First-principles data

- orthorhombic Zr<sub>3</sub>O<sub>3</sub>N<sub>2</sub> (Cmcm): r2SCAN meta-GGA second-order elastic constant C<sub>44</sub> 75.2 GPa, second-order elastic constant C<sub>55</sub> 108 GPa, second-order elastic constant C<sub>66</sub> 33.0 GPa
- monoclinic Ag<sub>5</sub>Cl<sub>5</sub>F<sub>2</sub> (C2/m): r2SCAN meta-GGA compression modulus 31 GPa
- tetragonal NbFeRu<sub>2</sub> (P4/mmm): r2SCAN meta-GGA d ln M/d ln V 0.60, hydrostatic bulk modulus 233 GPa
- monoclinic C<sub>2</sub>F<sub>4</sub> (P2<sub>1</sub>/c): r²SCAN with spin–orbit coupling hole-band spin splitting 0.00 meV, spin-splitting coefficient α<sub>VB</sub> 0.00 eV Å, spin splitting of the conduction band 0.00 meV, spin-splitting parameter α of the conduction band 0.00 eV Å
- monoclinic C<sub>6</sub>H<sub>6</sub>N<sub>2</sub>O<sub>4</sub>S (P2<sub>1</sub>): r²SCAN+rVV10 compression modulus 16 GPa
- Cu4Ge3SiO12 (Pmm2): r²SCAN+U+rVV10 d<sub>NN</sub>(Si–O) 1.62 Å, d<sub>NN</sub>(Ge–O) 1.74 Å, d<sub>NN</sub>(Cu–O) 1.93 Å
- orthorhombic Ba<sub>3</sub>Pd<sub>2</sub>Al<sub>9</sub> (Immm): r2SCAN meta-GGA ε′(633 nm) 0.93, imaginary part of the dielectric function at 633 nm 22
- hexagonal HfZr<sub>6</sub>Bi<sub>2</sub> (P-62m): r2SCAN meta-GGA Hf 5d PDOS at E<sub>F</sub> (states/eV/Hf atom) 0.43, Zr 4d PDOS at E<sub>F</sub> (states/eV/Zr atom) 0.69, Bi 6s PDOS at E<sub>F</sub> (states/eV/Bi atom) 0.005, Bi 6p PDOS at E<sub>F</sub> (states/eV/Bi atom) 0.075
- tetragonal EuOs<sub>4</sub>B<sub>4</sub> (P4<sub>2</sub>/n): r2SCAN meta-GGA B 2p orbital occupancy per atom 2.5, barycentre of the filled part of the B 2p band referenced to the Fermi energy -4.72 eV
- Fe2CoZn (P4/mmm): r2SCAN meta-GGA magnetic moment per atom 1.75 μB/atom
- ScMgPt6 (P4/mmm): r2SCAN meta-GGA ΔE<sub>f</sub> -0.88 eV atom⁻¹
- Hf3ZrSe8 (R-3m): r²SCAN+rVV10 electric field gradient V<sub>zz</sub> at Hf -5.14 ×10²¹ V/m², asymmetry parameter of the electric field gradient at Hf 0.07, absolute value of eQV_zz/h at the hafnium nucleus 419 MHz, frequency of the uppermost Hf NQR line 89.8 MHz, electric field gradient V<sub>zz</sub> at Zr -1.92 ×10²¹ V/m², asymmetry parameter of the electric field gradient at Zr 0.00
- triclinic K<sub>6</sub>Pb<sub>2</sub>O<sub>5</sub> (P-1): r2SCAN meta-GGA energy separation ΔE to the next valence band 0.01 eV
- orthorhombic BaAu<sub>5</sub>Ga<sub>2</sub> (Immm): r2SCAN meta-GGA ΔE<sub>f</sub> -0.43 eV atom⁻¹
- orthorhombic Rh<sub>5</sub>Ir<sub>6</sub>Cu (Immm): r2SCAN meta-GGA colour parameter L* 91, a* value 0.00, b* 1, C*<sub>ab</sub> 1
- rhombohedral Mo<sub>3</sub>N<sub>2</sub> (R-3c): r2SCAN meta-GGA (remark: metallic, and in good metals electrons carry most of the heat) carrier thermal conductivity at room temperature according to the Wiedemann–Franz law 15 W/mK, K/μ 2.23, longitudinal speed of sound 7.57 km/s, S-wave velocity V<sub>S</sub> 4.01 km/s, average sound velocity 4.48 km/s, characteristic Debye temperature Θ 594 K, κ<sub>L</sub>,min 1.7 W/mK
- tetragonal Ir<sub>2</sub>PdAl<sub>3</sub> (P4/mmm): r2SCAN meta-GGA electric field gradient V<sub>zz</sub> at Pd 1.93 ×10²¹ V/m², asymmetry parameter of the electric field gradient at Pd 0.00, absolute value of eQV_zz/h at the palladium nucleus 30.8 MHz, frequency of the uppermost Pd NQR line 9.24 MHz
- trigonal HfCo<sub>3</sub>Al<sub>2</sub> (P-3m1): r2SCAN meta-GGA mean Hf Bader volume 12.4 Å^3, mean Co Bader volume 17.2 Å^3, mean Al Bader volume 6.8 Å^3
- monoclinic BaPu<sub>4</sub>S<sub>8</sub> (C2/m): r²SCAN+rVV10 magnetic moment per atom 1.38 μB/atom
- trigonal Pb<sub>2</sub>SnAs<sub>2</sub>S<sub>6</sub> (P-3), 119Sn Mössbauer parameters: r²SCAN+rVV10 Sn IS vs. CaSnO<sub>3</sub> or SnO<sub>2</sub> 3.98 mm/s, Sn quadrupole splitting 0.06 mm/s, electric field gradient V<sub>zz</sub> at Sn -0.75 ×10²¹ V/m², asymmetry parameter of the electric field gradient at Sn 0.00
- monoclinic SrVF<sub>5</sub> (C2/c): r²SCAN+U m*<sub>DOS</sub> (electrons) 21 m_e, effective conduction band density of states (300 K) 2.4e+21 cm^-3, energy separation to the next conduction band of the same spin 1.19 eV, m<sub>h</sub>* (DOS) 40 m_e, effective density of states in the valence band at room temperature 6.4e+21 cm^-3, energy separation to the next valence band of the same spin 0.29 eV
- triclinic MgVF<sub>6</sub> (P-1): r²SCAN+U m<sub>e</sub>* at 21° from the (010) plane normal 15 m_e, effective electron mass at 3° to the [10−1] direction 22 m_e, effective electron mass at 2° to the [111] direction 36 m_e
- hexagonal Zr<sub>5</sub>GaSn<sub>3</sub> (P6<sub>3</sub>/mcm): r2SCAN meta-GGA N(E<sub>F</sub>) including spin-orbit coupling 0.62 per eV per atom
- LaIrPF (P4/nmm): r2SCAN meta-GGA imaginary part of the dielectric constant due to interband transitions at 0.5 eV 19, imaginary part of the dielectric constant due to interband transitions at 0.75 eV 15, imaginary part of the dielectric constant due to interband transitions at 1 eV 15, imaginary part of the dielectric constant due to interband transitions at 1.25 eV 8.5, imaginary part of the dielectric constant due to interband transitions at 1.5 eV 6.4, imaginary part of the dielectric constant due to interband transitions at 2 eV 12
- tetragonal TiCrPd<sub>14</sub> (P4/mmm): r2SCAN meta-GGA volume 14.8 Å³/atom
- orthorhombic Fe<sub>2</sub>RhPd<sub>3</sub> (Cmmm): r2SCAN meta-GGA Fe 3d orbital occupancy per atom 6.4, barycentre of the filled part of the Fe 3d band referenced to the Fermi energy -3.89 eV, Rh 4d orbital occupancy per atom 8.4, barycentre of the filled part of the Rh 4d band referenced to the Fermi energy -2.55 eV, Pd 4d orbital occupancy per atom 9.3, barycentre of the filled part of the Pd 4d band referenced to the Fermi energy -3.35 eV
- cubic TiTaCrMn (F-43m): r2SCAN meta-GGA DOS at the Fermi level 0.90 per eV per atom
- monoclinic RbYSiO<sub>4</sub> (P2<sub>1</sub>/m): HSE06 hybrid DFT calculated smallest direct band-gap energy E<sub>g</sub>,dir 6.24 eV, calculated energy gap including spin-orbit interaction 6.25 eV
- β-YbPdSn: r2SCAN meta-GGA mean Yb Bader volume 16.9 Å^3, mean Pd Bader volume 24.3 Å^3, mean Sn Bader volume 24.9 Å^3
- Y3MgRh4 (R-3m): r2SCAN meta-GGA (remark: metallic, and in good metals electrons carry most of the heat) carrier thermal conductivity at room temperature according to the Wiedemann–Franz law 120 W/mK, K/μ 2.62, longitudinal speed of sound 4.75 km/s, S-wave velocity V<sub>S</sub> 2.39 km/s, average sound velocity 2.68 km/s, characteristic Debye temperature Θ 301 K, κ<sub>L</sub>,min 0.75 W/mK
- monoclinic Y<sub>6</sub>Bi<sub>3</sub>SbTe<sub>2</sub> (C2/m): r²SCAN+rVV10 electric field gradient V<sub>zz</sub> at Sb -1.53 ×10²¹ V/m², asymmetry parameter of the electric field gradient at Sb 0.83, absolute value of eQV_zz/h at the antimony nucleus 20.1 MHz, frequency of the uppermost Sb NQR line 5.46 MHz, electric field gradient V<sub>zz</sub> at Te -1.95 ×10²¹ V/m², asymmetry parameter of the electric field gradient at Te 0.45
- orthorhombic ordered Ga<sub>0.375</sub>Al<sub>0.625</sub> (Fmmm): r2SCAN meta-GGA (remark: metallic, and in good metals electrons carry most of the heat) K/μ 4.13, longitudinal speed of sound 4.88 km/s, S-wave velocity V<sub>S</sub> 2.09 km/s, average sound velocity 2.36 km/s, characteristic Debye temperature Θ 277 K, κ<sub>L</sub>,min 0.78 W/mK